Q: What does r²SCAN, of the electrons alone, at long wavelengths give for Pb3SbF9 in P4/nmm?
A: The birefringence magnitude is 0.032 and the refractive index n is 1.766.

Task: estimate the r²SCAN+U, of the electrons alone, at long wavelengths result for W5TeO18 in P-3.
Answer: birefringence magnitude 0.015 and refractive index n 2.530

Task: estimate the r²SCANh, of the electrons alone, at long wavelengths result for Hg5Zn7S12 in C2.
Answer: birefringence magnitude 0.025 and refractive index n 2.494

Task: estimate the r²SCAN, of the electrons alone, at long wavelengths result for Zr3Pd3Sb4 in I-43d.
Answer: birefringence magnitude 0.000 and refractive index n 5.407

In experiments on Al2TiO5 (Cmcm), the refractive index is 2.06 (at 589 nm, greatest principal value).
Q: What does r²SCAN, of the electrons alone, at long wavelengths give for aluminum titanate in Pnma?
A: The birefringence magnitude is 0.299 and the refractive index n is 1.953.

Task: estimate the r²SCANh, of the electrons alone, at long wavelengths result for CaHg3Ti4O12 in R3.
Answer: birefringence magnitude 0.038 and refractive index n 2.499

Q: What does r²SCAN, of the electrons alone, at long wavelengths give for Bi4As4O11S in P1?
A: The birefringence magnitude is 0.151 and the refractive index n is 2.316.

Q: What does r²SCANh, of the electrons alone, at long wavelengths give for Ba3Ti3O6(BO3)2 in P31m?
A: The birefringence magnitude is 0.056 and the refractive index n is 2.025.